First-principles data

Task: estimate the B3LYP result for NaLa2CsTe4 [P2/m, #10].
Answer: Θ_D (elastic) 154.0 K

Task: estimate the N12 result for Na2BaSrP2 [P-4m2, #115].
Answer: Θ_D (elastic) 230.8 K

Task: estimate the SOGGA result for Li2BeZnSb2 [P-4m2, #115].
Answer: Θ_D (elastic) 317.3 K

Q: What does PET-OMat-S (machine-learned potential) give for VPd2Au [Fmmm, #69]?
A: The Θ_D (elastic) is 313.6 K.

Q: What does GGA-PBEsol give for HfGaAl2 [I4/mmm, #139]?
A: The Θ_D (elastic) is 432.8 K.

Task: estimate the GGA-PBEsol result for LaBiO2S [P21/m, #11].
Answer: Θ_D (elastic) 233.4 K

Q: What does GGA-PBEsol give for LaWO4 [Cmmm, #65]?
A: The Θ_D (elastic) is 356.1 K.

Task: estimate the GGA-PBEsol result for Cs3AuBr2 [I4/mmm].
Answer: Θ_D (elastic) 100.3 K